- NaRhPtZn3 in P6/mmm: r2SCAN K_0 93 GPa
- cubic Cr2TiO4 in Fd-3m, cubic: r2SCAN+U mean atomic volume 11 Å³/atom